Simulation summary

With r²SCAN shifted to the HSE06 gap, we obtain for Ag4SiO4 (P42/n) a theoretical absorption onset relative to the band gap of 0.57 eV, an optical absorption edge at 10 μm⁻¹ (direct transitions only) of 3.13 eV, a 589 nm absorption coefficient due to k-conserving transitions of 0.00 per μm and a theoretical maximum power conversion efficiency of a 0.5 μm thick solar cell from direct absorption of 9.8 %. Calculations on monoclinic CsTlSiTe3 (C2/m) with r²SCAN+rVV10 yield a Vzz(Cs) of 5.01 ×10²¹ V/m², a ηQ(Cs) of 0.32, a Cs quadrupolar coupling constant CQ (absolute value) of 0.415 MHz, a highest nuclear quadrupole resonance frequency of cesium of 0.088 MHz, a Vzz(Tl) of 14.6 ×10²¹ V/m² and a ηQ(Tl) of 0.69. With r²SCAN, we obtain for orthorhombic MnFeB2 (Amm2) a local magnetic moment on Mn of 2.47 μB and a local magnetic moment on Fe of 2.06 μB. With r²SCAN, we obtain for ScAsO3 (C2/c) a heat of formation of -2.53 eV per atom. With r²SCAN, we obtain for monoclinic Ca2RuSn2 (C2/m) an average interband ε₂ between 800 and 2500 nm of 22. Calculations on trigonal YbTiSbO6 (P312) with r²SCAN yield a cell volume per atom of 12.2 A^3/atom. With r²SCAN, we obtain for triclinic TaTeO5 (P1) a n(Ta 5d) per atom summed over filled states of 2.3, a centre of gravity of the occupied Ta 5d states with respect to the top of the valence band of -4.26 eV, a n(Te 5s) per atom summed over filled states of 1.1, a centre of gravity of the occupied Te 5s states with respect to the top of the valence band of -8.77 eV, a n(Te 5p) per atom summed over filled states of 1.5 and a centre of gravity of the occupied Te 5p states with respect to the top of the valence band of -5.65 eV. With r²SCAN, we obtain for monoclinic Ni2GaSe3 (Cc) a net magnetic moment μ of 0.00 Bohr magnetons per atom.